| crystal | space group | system | functional | remark | result |
|---|---|---|---|---|---|
| initially bare NiAl(110), after adsorbing 13.0 F per nm² | - | 0.92 nm² cell | r2SCAN+rVV10 | a rebuilt layer, which a real surface needn't reach; from a provisional projection | mean ICOHP of the intact back bonds to Ni before the modification (lifted surface Al bonded to 2 F of the added atoms) -1.42 eV; mean ICOHP of the intact back bonds to Ni after the modification (lifted surface Al bonded to 2 F of the added atoms) -2.56 eV |
| amorphous In-Zn oxide (In:Zn = 1:2) | - | In atom (neighbours O at 2.06, 2.07, 2.08 and 2.09 Å; H at 1.96 Å; nearest metal Zn at 2.85 Å; 1.96 Å from the defect) at interstitial H (charge 0; as H on metal; nearest metals Zn at 1.7 Å, In at 2.0 Å, Zn at 2.3 Å, In at 2.8 Å and In at 2.9 Å) | LAK on r2SCAN geometries | a learned potential made the glass; the structure isn't a minimum in HSE06; the isotropic part lacks core polarization; this form is never the stable one in HSE06 | isotropic ¹¹⁵In hyperfine coupling -183 MHz; principal ¹¹⁵In hyperfine value (smallest in size) -152 MHz; principal ¹¹⁵In hyperfine value (middle in size) -192 MHz; principal ¹¹⁵In hyperfine value (largest in size) -204 MHz |
| a free-standing (11-20) film of 5 cation layers cut from α (corundum, R-3c) Al2O3 | - | indexed on a 4.8 × 4.8 × 13.0 Å cell, bare | one-shot HSE06 on r2SCAN+rVV10 orbitals and geometries | not checked against measurements; the k-mesh can miss a band edge | electron affinity (from the bulk band edge, mean of both faces) 1.52 eV |
| the aqueous cleavage of the Si-Ge bond of Si(SiH3)2(OH)-GeH3 (a cluster model of SiGe) by HF2⁻ | - | 3 further explicit waters, etchant at 1 mol/L, associative path | ωB97M-V/C-PCM//B3LYP-D4 | this method missed its lab check; rough, as its top isn't a saddle; ωB97M-V's barriers for Ge and SiGe are far above those from measured etch rates | Gibbs energy barrier at 25 °C (largest rise from the reactants or any minimum reached first) 60.6 kJ/mol; log10 of the Eyring rate per bond in s⁻¹ (25 °C, 1 mol/L of etchant) 2.2 |
| single gas-phase pair of neutral K and Ga atoms | - | lowest-energy electronic solution found, head-on encounter, energy as ECM | scalar-relativistic PBE0 | not checked against measurements | distance of closest approach (at 1 eV) 2.247 Å; distance of closest approach (at 3 eV) 1.966 Å; distance of closest approach (at 10 eV) 1.608 Å; distance of closest approach (at 30 eV) 1.299 Å; distance of closest approach (at 100 eV) 0.989 Å; distance of closest approach (at 300 eV) 0.730 Å |
| a-HfO2 slab with 6.7 surface OH per nm² | - | reaction OH* + toluidine → C7H8N* + H2O (toluidine = p-toluidine), simulation cell cross-section 1.19 nm² | rev-vdW-DF2//r2SCAN+rVV10 | not checked against measurements; one patch of a glass that a learned potential made | reaction energy (from the separated reactants to the adsorbed products) -0.24 eV; reaction energy (from the separated reactants to the separated products) 0.61 eV; reaction energy (from the separated reactants to the separated products, with the surface annealed) 0.32 eV; desorption energy of the gaseous product 0.85 eV |
| gaseous SiHF3⁻ | - | doublet, anion of: trifluorosilane | ωB97X-D3(BJ) | the ion is at best metastable | largest F-Si-H angle 106 degrees |
| rocksalt SrO/BaO (110) superlattice | - | 3 and 1 cation planes in turn, stress-free, space group Pmmm, pseudocubic axes a ≤ b | DFT (PBEsol) | the same calculation in r2SCAN+rVV10 missed its lab check | soft-mode frequency along a 61 cm-1; soft-mode frequency along b 61 cm-1; soft-mode frequency along c 136 cm-1; soft-mode share of the ionic permittivity along a 0.33; soft-mode share of the ionic permittivity along b 0.33; soft-mode share of the ionic permittivity along c 0.74 |
| alpha-quartz SiO2 | P3221 | As on Si's site next to B on Si's site, charge 0, C1 symmetry, local vibrational mode: the highest of 3, in a phonon gap | DFT (r2SCAN) | the structure may be metastable in r2SCAN | share of the mode's kinetic energy (on the defect's B) 0.28; share of the mode's kinetic energy (on an O 1.73 Å from the defect's B) 0.22; share of the mode's kinetic energy (on a nearby Si, the higher in share of 2 such) 0.09; share of the mode's kinetic energy (on a nearby Si, the lower in share of 2 such) 0.08; share of the mode's kinetic energy (on an O 1.42 Å from the defect's B, the highest in share of 3 such) 0.07; share of the mode's kinetic energy (on an O 1.42 Å from the defect's B, the 2nd highest in share of 3 such) 0.06 |
| hydrogen-covered (000-1) face of 4H-SiC with bilayer-high surface steps | - | reaction AlCH3(g) + H* → AlH(CH3)* (insertion in a surface bond) at a surface Si atom at a step's edge, periodic surface cell, 2.62 nm² | transition-state theory on rev-vdW-DF2//r2SCAN+rVV10 | not checked against measurements | log10 of the rate of crossing the barrier in s⁻¹ (from the gas at 1 Torr, per free site, 1100 °C) -0.5; log10 of the rate of crossing the barrier in s⁻¹ (from the gas at 1 Torr, per free site, 1350 °C) 0.1; log10 of the rate of crossing the barrier in s⁻¹ (from the gas at 1 Torr, per free site, 1600 °C) 0.5; log10 of the rate constant of crossing the barrier in s⁻¹ (from the adsorbed state, 1100 °C) 7.7 |
| a-InGaZnO4 model prepared by cooling at 270 K/ps | - | O atom (bonded to 1 In, 1 Ga and 1 Zn; 2.85 Å from the defect) at an O vacancy holding one H (charge +1; as H on metal; the missing O was bonded to 2 In and 2 Zn; nearest metals Zn at 1.8 Å, Zn at 1.8 Å, In at 2.6 Å, In at 2.7 Å and Ga at 2.8 Å) | DFT (r2SCAN) | not checked against measurements; a learned potential made the glass; without the cell's charged background, about 0.2 eV higher per unit of positive charge; with the core hole its sign may differ | initial-state O 1s binding-energy shift (relative to its element's mean in the defect-free film) -0.44 eV; initial-state O 1s binding-energy shift (relative to the same atom without the defect) 0.19 eV |
| I loss from cyclo[CH(SiI2)CHCHCHCH]* to the surface, giving cyclo[CH(SiI)CHCHCHCH]* + I*, on Ni/Si-terminated NiSi(111) | - | - | optB88-vdW//rev-vdW-DF2 | not checked against measurements | reaction energy (each species adsorbed separately) -0.26 eV |
| amorphous GaZnO_x (Ga/Zn = 5/1) | - | O atom (bonded to 3 Ga; 3.38 Å from the defect) at interstitial H (charge +1; as a hydroxyl; nearest metals Ga at 2.4 Å, Zn at 2.4 Å, Ga at 2.6 Å, Ga at 3.1 Å and Ga at 3.2 Å) | LAK on r2SCAN geometries | such values missed their lab check; a learned potential made the glass | quadrupole coupling C_Q of ¹⁷O 5.27 MHz |
| O vacancy with added H near the interface of SiO2 on 4H-SiC(11-20) | - | d_int = 0.6 Å (in a-SiO2, from interface #1) | TASK | one site in one model; a metastable level in HSE06; the passivant doesn't stay bonded at the defect; the same calculation in HSE06 missed its lab check | transition level above valence band of 4H-SiC (+1/0) 0.78 eV; transition level above valence band of 4H-SiC (0/-1) 1.30 eV |
| ReBe2 | P63/mmc | r2SCAN structure | LAK + Boltzmann transport with a constant mean free path | the same calculation in r2SCAN missed its lab check | ordinary weak-field Hall coefficient at 295 K (negative if electron-like) (field along a) 0.444 ×10⁻¹⁰ m³/C; ordinary weak-field Hall coefficient at 295 K (negative if electron-like) (field along c) -2.52 ×10⁻¹⁰ m³/C; ordinary weak-field Hall coefficient at 295 K (negative if electron-like) (averaged over directions) -0.545 ×10⁻¹⁰ m³/C |
| manganese cluster (n = 2) on a bare AlN(10-10) substrate | - | putative global minimum, unreacted with the surface | DFT (PBEsol) | the same calculation in r2SCAN+rVV10 missed its lab check | binding energy per atom against isolated adatoms (positive if bound) 0.44 eV; energy to detach one atom as an isolated adatom 0.89 eV; binding energy per atom against free atoms (positive if bound) 2.80 eV |